Simulation summary

- HfZrO4 (Pc), La on Zr's site next to W on Hf's site, polar orthorhombic phase, Hf and Zr in alternate (001) planes, charge -2, spin 3/2, about C1 symmetry, nucleus: Zr with 7 O at 2.05 to 2.25 Å, 3.38 Å from the atom with the most spin: r2SCAN on HSE06 geometries net spin within the atom's Voronoi cell 0.012 electrons
- 4H-silicon carbide, Mg-O pair (Mg_Si–O_C), 4H polytype, charge -1, spin 1/2, on the hexagonal site of C and the quasi-cubic site of Si, about Cs symmetry, nucleus: Si with 4 C at 1.88 to 1.90 Å, 2.72 Å from the atom with the most spin, mean of 2 alike: DD-PBE0 on HSE06 geometries net spin within the atom's Voronoi cell 0.055 electrons
- wurtzite gallium nitride, Ca-Sc pair (Ca_Ga–Sc_Ga), charge 0, spin 1/2, about C1 symmetry, nucleus: Sc with 4 N at 2.01 to 2.08 Å, part of the defect, 4.9 Å from the atom with the most spin: DD-PBE0 on HSE06 geometries net spin within the atom's Voronoi cell 0.000 electrons
- monoclinic zirconia (#14), Rh at the Zr position (Rh_Zr), charge -2, spin 1/2, about C1 symmetry, nucleus: O with 3 Zr at 2.04 to 2.20 Å, 4.63 Å from the atom with the most spin: r2SCAN on HSE06 geometries (remark: this charge is never the stable one) net spin within the atom's Voronoi cell 0.005 electrons
- zinc-blende GaP (F-43m), Sb on Ga's site, charge -1, spin 1/2, about C3v symmetry, nucleus: P with 3 Ga at 2.33 to 2.34 Å, 2.99 Å from the atom with the most spin: r2SCAN on HSE06 geometries net spin within the atom's Voronoi cell 0.130 electrons
- sinoite (disilicon dinitride oxide), Ni at the Si position (Ni_Si), charge -2, spin 1, about C1 symmetry, nucleus: Si with 1 O at 1.65 Å and 3 N at 1.65 to 1.75 Å, 3.04 Å from the atom with the most spin: DD-PBE0 on HSE06 geometries net spin within the atom's Voronoi cell 0.005 electrons
- α-alumina (#167), Hf-Y pair (Hf_Al–Y_Al), charge 0, spin 1/2, about C3 symmetry, nucleus: Hf with 6 O at 2.04 to 2.14 Å, part of the defect and with the most spin: HSE06 hybrid DFT net spin within the atom's Voronoi cell 0.521 electrons, s-orbital spin population in the atom's PAW sphere 0.005 electrons, p-orbital spin population in the atom's PAW sphere 0.003 electrons, d-orbital spin population in the atom's PAW sphere 0.492 electrons
- diamond cubic Si (Fd-3m), Ga on Si's site next to interstitial Cr, charge +1, spin 2, about Cs symmetry, nucleus: Cr with 1 Ga at 2.46 Å and 9 Si at 2.52 to 2.82 Å, part of the defect and with the most spin: PBEsol on HSE06 geometries net spin within the atom's Voronoi cell 3.032 electrons
- m-hafnium oxide, N-S pair (N_O–S_O), charge 0, spin 1/2, on the O site with 4 Hf at a mean 2.20 Å and the O site with 3 Hf at a mean 2.08 Å, about C1 symmetry, nucleus: Hf with 5 O at 2.06 to 2.25 Å, 1 N at 2.18 Å and 1 S at 2.59 Å, 2.18 Å from the atom with the most spin: r2SCAN on HSE06 geometries (remark: this charge is never the stable one) net spin within the atom's Voronoi cell 0.001 electrons
- A-type lanthanum oxide, Hf-Y pair (Hf_La–Y_La), charge 0, spin 1/2, about C1 symmetry, nucleus: La with 7 O at 2.37 to 3.11 Å, 3.62 Å from the atom with the most spin: DD-PBE0 on HSE06 geometries net spin within the atom's Voronoi cell 0.130 electrons
- zinc blende gallium arsenide (#216), Fe in an interstitial position (Feᵢ), charge +2, spin 2, about C3v symmetry, nucleus: Fe with 4 As at 2.48 to 2.61 Å and 6 Ga at 2.86 to 3.00 Å, part of the defect and with the most spin: r2SCAN on HSE06 geometries net spin within the atom's Voronoi cell 3.196 electrons
- C (Fd-3m), Si on C's site next to a vacancy of C, charge +1, spin 1/2, about C2h symmetry, nucleus: C with 4 C at 1.52 to 1.55 Å, 1.52 Å from the atom with the most spin, mean of 4 alike: r2SCAN on HSE06 geometries net spin within the atom's Voronoi cell 0.008 electrons
- diamond-cubic germanium, Cd at a substitutional site (Cd_Ge), at the measured lattice, charge -1, spin 1/2, about Cs symmetry, nucleus: Ge with 3 Ge at 2.42 to 2.43 Å and 1 Cd at 2.58 Å, with the most spin: DD-PBE0 on HSE06 geometries (remark: probably depends on the cell's size; sensitive to the k-mesh) net spin within the atom's Voronoi cell 0.151 electrons
- C-type yttrium oxide, N-vacancy pair (N_O–Vac_Y), charge 0, spin 1, on the Y site with 6 O at a mean 2.28 Å, about C1 symmetry, nucleus: Y with 5 O at 2.16 to 2.29 Å and 1 N at 2.70 Å, 2.7 Å from the atom with the most spin: HSE06 hybrid DFT net spin within the atom's Voronoi cell 0.021 electrons, s-orbital spin population in the atom's PAW sphere 0.002 electrons, p-orbital spin population in the atom's PAW sphere 0.011 electrons, d-orbital spin population in the atom's PAW sphere 0.011 electrons, f-projected spin magnetization within the atom's PAW sphere 0.003 electrons
- zinc blende SiGe, Pt at the Si position (Pt_Si), an ordered alloy, charge +1, spin 1/2, about C3v symmetry, nucleus: Si with 4 Ge at 2.39 to 2.41 Å, 4.02 Å from the atom with the most spin, mean of 3 alike: PBEsol on HSE06 geometries (remark: sensitive to the k-mesh) net spin within the atom's Voronoi cell 0.037 electrons
- wurtzite aluminum nitride (#186), W at the Al position (W_Al), charge +1, spin 1, about C3v symmetry, nucleus: Al with 4 N at 1.89 to 1.91 Å, 3.26 Å from the atom with the most spin, mean of 3 alike: DD-PBE0 on HSE06 geometries net spin within the atom's Voronoi cell 0.012 electrons
- hafnium silicate (HfSiO₄) (#141), Al-Ti pair (Al_Si–Ti_Hf), charge 0, spin 1/2, about Cs symmetry, nucleus: Ti with 8 O at 1.93 to 2.31 Å, part of the defect, 2.12 Å from the atom with the most spin: r2SCAN on HSE06 geometries net spin within the atom's Voronoi cell -0.027 electrons
- anatase titanium dioxide (#141), Mn at the Ti position (Mn_Ti), charge +1, spin 2, about Cs symmetry, nucleus: Ti with 6 O at 1.91 to 1.99 Å, 3.0 Å from the atom with the most spin: DD-PBE0 on HSE06 geometries (remark: a lower, rearranged state exists; a state with opposed spins is lower; the ground state is unsure) net spin within the atom's Voronoi cell 0.008 electrons
- bixbyite indium oxide (#206), vanadium at the In position, charge 0, spin 1, on the In site with 6 O at a mean 2.19 Å, about C2 symmetry, nucleus: V with 6 O at 2.02 to 2.15 Å, part of the defect and with the most spin: r2SCAN on HSE06 geometries net spin within the atom's Voronoi cell 1.867 electrons
- tetragonal strontium titanate, Pt at the Ti position (Pt_Ti), charge +1, spin 1/2, about C1 symmetry, nucleus: Pt with 6 O at 1.93 to 1.99 Å, part of the defect and with the most spin: r2SCAN on HSE06 geometries (remark: some of the distortion may be the host's own) net spin within the atom's Voronoi cell 0.400 electrons